Within DFT (PBEsol), manganese palladium phosphide (MnPdP) (Pmmn) (↑↑↓↓ spin order) is found to have a unit-cell parameter a of 3.611 Å, a b-axis lattice constant of 3.616 Å, a unit cell dimension c of 5.875 Å, a density of 8.326 g/cm³ and a mean nearest-neighbour distance of 2.270 Å. hafnium zirconium tin sulfide (HfZrSn2S8) (C2/m) ((001) biaxial strain, ε = +2.4%) was studied in DFT (r2SCAN), where its unit-cell parameter a equals 13.11 Å, its b-axis lattice constant equals 7.520 Å, its unit cell dimension c equals 7.349 Å, its density equals 4.298 g/cm³, its mean nearest-neighbour distance equals 2.566 Å and its shortest center-to-vertex distance in the Sn coordination polyhedron equals 2.573 Å. Within DFT (PBEsol), europium strontium titanium oxide (EuSrTi2O6) (I-42m) is found to have a unit-cell parameter a of 5.456 Å, a unit cell dimension c of 7.842 Å, a density of 6.136 g/cm³, a mean nearest-neighbour distance of 2.073 Å, a shortest center-to-vertex distance in the Eu coordination polyhedron of 2.506 Å and a longest center-to-vertex distance in the Eu coordination polyhedron of 3.009 Å. lead tin niobium oxide (Pb2SnNb3O9) (Cmmm) was studied in DFT (r2SCAN), where its unit-cell parameter a equals 5.691 Å, its b-axis lattice constant equals 17.30 Å, its unit cell dimension c equals 4.058 Å, its density equals 7.948 g/cm³, its mean nearest-neighbour distance equals 2.189 Å and its shortest center-to-vertex distance in the Sn coordination polyhedron equals 2.846 Å.